Calculated properties

Task: estimate the GW (G₀W₀@PBE) result for MgScS2I [I-4m2] (lattice parameters set to MgScSe2I values).
Answer: calculated electronic band gap 3.36 eV